First-principles data

tetragonal LaRuFeP2 [I-4m2, No. 119] by LDA => density of states within about 0.4 eV of the Fermi level 0.617 states/eV per atom